Compound, Symmetry, System, Functional, Result
ordered Sn0.375Ge0.375Si0.25, #156, -, PET-OMat-S (machine-learned potential), elastic stiffness c44 24.92 GPa; Poisson's ratio (Voigt–Reuss–Hill average) 0.263; estimated Vickers hardness (empirical correlation) 4.169 GPa; longitudinal sound velocity vl (polycrystalline) 4.229 km s⁻¹; transverse elastic wave velocity in the polycrystal 2.400 km s⁻¹; Debye temperature ΘD from the average sound velocity 263.9 K
Ti3CN2, #12, -, GFN1-xTB (tight binding), average volume per atom 9 Å3/atom
Nb4V2C3, C2/m, -, GGA-PBE, enthalpy of formation -0.5 eV atom⁻¹
ordered Sc0.5Al0.25Ga0.25N, #2, "P-1 chemical order, 60% hetero-pairs", AM05, enthalpy of formation -1.4 eV atom⁻¹